r²SCAN+rVV10//rev-vdW-DF2 predicts that RuCl4 adsorbed on Ru(0001) precovered with 5.9 CH3 per nm² (1.02 nm² cell) (remark: the same calculation in rev-vdW-DF2 missed its lab check on clean surfaces; it may split as it lands; may be bound too weakly, as this method favours another spin) has a change in adsorbate binding energy from the clean surface (positive = weakened, negative = strengthened) of 2.11 eV.

optB88-vdW//rev-vdW-DF2 predicts that MoOCl3(ads) on Si-precovered Mo(110) with an Si areal density of 10.7 × 10^14 cm⁻² (lateral cell area: 1.12 nm²) (remark: the same calculation in rev-vdW-DF2 missed its lab check on clean surfaces; the surface itself rearranges; an adsorbed state may be short-lived; it may split as it lands) has a change in adsorbate binding energy from the clean surface (positive = weakened, negative = strengthened) of 2.89 eV.